We ran DFT (r2SCAN) on Zr2IrAl8 in P4/mmm and found that its interband part of Im ε(ω) at a photon energy of 0.5 eV is 44, its interband part of Im ε(ω) at a photon energy of 0.75 eV is 30, its interband part of Im ε(ω) at a photon energy of 1 eV is 31, its interband part of Im ε(ω) at a photon energy of 1.25 eV is 24, its interband part of Im ε(ω) at a photon energy of 1.5 eV is 17 and its interband part of Im ε(ω) at a photon energy of 2 eV is 19.